Calculated properties

According to DFT-r2SCAN, BaIn2ZrSe6 (P-1) has an average volume per atom of 30.9 Å^3/atom.

According to HSE06+D3, CdCu2GeSeTe3 (Cm, no. 8) has an average volume per atom of 26.0 Å^3/atom.